| formula | symmetry | system | functional | result |
|---|---|---|---|---|
| Hf2 In1 Mo1 | P4/mmm | - | DFT-PBEsol | Debye temperature (elastic) 273.7 K |
| ordered Zn$_{0.25}$Mg$_{0.75}$ | P$\bar{6}$m2 | - | DFT-PBEsol | average DOS within approximately ±0.2 eV of the Fermi level 0.373 states/eV per atom; ⟨v$_F$⟩ 8.970 10⁵ m/s; ħω_p (directional average) 7.481 eV; Drude ħω_p (ab-plane component) 7.364 eV; ω$_p$ ∥ c 7.708 eV; bulk resistivity × MFP, directional mean 9.832 10⁻¹⁶ Ω m² |
| C1 N2 Nb3 Ti1 | Imm2 | - | DFT-HSE06 | average DOS within approximately ±0.2 eV of the Fermi level 0.333 states/eV per atom |
| ordered ZnSe$_{0.25}$S$_{0.5}$Te$_{0.25}$ | Cm | +1.2% axial strain in the [100] direction | DFT-PBEsol | strain energy 0.772 meV per atom; σ$_{uniaxial}$ (tensile > 0) 0.935 GPa |
| Au1 Nb1 | Cmme | - | DFT (LDA) | E$_{form}$ -0.2 eV/atom |
| Cu1 Ir1 Sr1 Zn1 | R3m | -1% axial strain in the [1$\bar{1}$00] direction | DFT-r2SCAN | average volume per atom 21 Å3/atom |
| Ni2Ga2Al | P-3m1 | -1% biaxial strain in the (0001) plane | SOGGA | average volume per atom 13 Å3/atom |
| Ti3Zn2Ga | P4/mmm | +1.5% biaxial strain in the (001) plane | DFT-HSE06 | average DOS within approximately ±0.2 eV of the Fermi level 0.688 states/eV per atom; strain energy 3.032 meV per atom; mean in-plane normal stress in the tension-positive convention 1.822 GPa |